formula	space group	experimental value	functional	result
BiInTe₃	P2₁/m	-	r2SCAN+rVV10	density 6.01 g/cm³; energy above competing phases 109 meV/atom; cohesive energy 2.78 eV/atom
MgBe₄CN₂	R3̄m	-	r2SCAN	density 2.86 g/cm³; energy above competing phases 13 meV/atom; cohesive energy 5.12 eV/atom
ordered Ba₀.₄Sr₀.₆O	R3̄m	-	r2SCAN	density 5.47 g/cm³; energy above competing phases 76 meV/atom; cohesive energy 5.18 eV/atom
Li2NiAlCrO5	R3m	-	r2SCAN+U	density 4.44 g/cm³; energy above competing phases 66 meV/atom
Cu₂ZnSnO₄	Pbcn	-	r2SCAN+rVV10	density 6.36 g/cm³; energy above competing phases 48 meV/atom; cohesive energy 4.40 eV/atom
Mg₂PtAu	Fm3̄m	-	r2SCAN	density 11.13 g/cm³; energy above competing phases 23 meV/atom; cohesive energy 3.87 eV/atom; states at Fermi level 0.28 per eV per atom
ScGaN2	Pmn21	-	r2SCAN	density 5.17 g/cm³; energy above competing phases 50 meV/atom; cohesive energy 5.48 eV/atom
K₂Gd₃YCl₈	P1̄	-	r2SCAN	density 4.07 g/cm³; energy above competing phases 18 meV/atom; cohesive energy 4.19 eV/atom
YbFeO₃	R3c	YbFeO3 (Pnma): density = 8.353 g/cm³ (single crystal, X-ray density, X-ray diffraction)	r2SCAN	density 7.98 g/cm³; energy above competing phases 61 meV/atom; cohesive energy 5.58 eV/atom
MoCr₃H₄	P6₃/mmc	-	PBEsol	density 7.50 g/cm³; energy above competing phases 39 meV/atom; states at Fermi level 0.50 per eV per atom
ScPt₂Zn	Fm3̄m	-	r2SCAN	density 13.11 g/cm³; energy above competing phases 62 meV/atom; cohesive energy 5.20 eV/atom; states at Fermi level 0.45 per eV per atom
Bi₂Se₃	Fd3̄m	Bi2Se3 (R-3m): cohesive energy = 2.62 eV per atom (heats of formation); Bi2Se3 (tetradymite, R-3m): density = 7.51 g/cm³	r2SCAN+rVV10	density 5.86 g/cm³; energy above competing phases 295 meV/atom; cohesive energy 2.78 eV/atom
Li₂BeCl₄	Fddd	-	r2SCAN	density 1.87 g/cm³; energy above competing phases 34 meV/atom; cohesive energy 3.60 eV/atom
Fe₂PdS₄	Cm	-	r2SCAN+rVV10	density 5.06 g/cm³; energy above competing phases 124 meV/atom; cohesive energy 4.21 eV/atom; states at Fermi level 0.71 per eV per atom
La₂In₃N₅	Pmn2₁	-	r2SCAN	density 6.79 g/cm³; energy above competing phases 8 meV/atom; cohesive energy 4.56 eV/atom; states at Fermi level 0.01 per eV per atom
BaAu₃GaS₄	Pnna	-	r2SCAN	density 6.50 g/cm³; energy above competing phases 45 meV/atom; cohesive energy 3.84 eV/atom